Calculated properties

crystal  space group  functional  ΔE_mix vs. P63/mmc AuBi and P63/mmc AuIn [meV atom⁻¹]
hexagonal BiInAu2  P-6m2, no. 187  PET-OMat-S (machine-learned potential)  7.897